We ran GLLB-SC on chalcopyrite copper aluminum sulfide in I-42d and found that its calculated bandgap is 3.86 eV. Experimentally, it has a band gap of 3.5 eV (chalcopyrite).
When ScGe2TaO6 in Fm-3m is calculated with LDA, the average electron effective mass is 0.28 m₀.
When ZrI4 (zirconium(IV) iodide) in C2/c (-1.5% equibiaxial strain in (001)) is calculated with PBE+D3(BJ), the energy relative to the unstrained structure is 1.397 meV/atom and the mean in-plane stress (negative in compression) is -0.390 GPa.
We ran PET-OMAD-S (machine-learned potential) on MgZn5Te6 in Pmm2 and found that its volume per atom is 28.8 Å³/atom.
We ran vdW-DF2 on Hf2NTe in Pmm2 and found that its DOS within ~0.2 eV of EF is 0.504 states/eV per atom and its mean magnitude of the group velocity on the Fermi surface is 3.275 10⁵ m/s.
We ran GLLB-SC on Ga8P7Sb in Cm and found that its calculated minimum direct energy gap is 0.684 eV.
We ran LDA on TaMoS4 in P-3m1 (+1.6% biaxial strain in the (10-10) plane, other dimensions held) and found that its DOS within ~0.4 eV of EF is 0.320 states/eV per atom.
When LuScInN3 in Imm2 is calculated with revTPSS, the calculated minimum direct energy gap is 1.587 eV.